Simulation summary

[LAK on r2SCAN geometries] a-In–Ga–Zn–O with cation ratio In:Ga:Zn = 1:1:2, Ga atom (bonded to 4 O at 1.83 to 1.90 Å) (the lower in coupling of 2 such), undefected host, quenched structure no. 5 (remark: such values missed their lab check; a learned potential made the glass): quadrupole coupling C_Q of ⁷¹Ga = -13.5 MHz
[r2SCAN + T-matrix and Boltzmann transport] α-gallia (R-3c, no. 167), zinc substitutional on gallium, defects of charge -1 at 1×10²⁰ cm⁻³, no scattering by free electrons or holes, mean over crystal directions (remark: this method missed its lab check on dopants that give free carriers; the defect's scattering is probably a little low): lattice thermal conductivity at 200 K = 26.9 W/(m K), lattice thermal conductivity at 400 K = 11.5 W/(m K), lattice thermal conductivity at 600 K = 7.43 W/(m K)